Computed values

Calculations on Y2PbSi in #38 (in the unit cell of Y2SiGe) with LDA (VWN) yield a density of states within about 0.2 eV of the Fermi level of 0.470 states/eV per atom and a mean Fermi velocity of 4.710 10⁵ m/s.